r2SCAN predicts that PtIn$_{6}$Ga$_{2}$O$_{8}$ (#225) has an average Bader charge of Pt of -1.49 e, an average Bader charge of In of 1.38 e, an average Bader charge of Ga of 1.90 e and an average Bader charge of O of -1.32 e.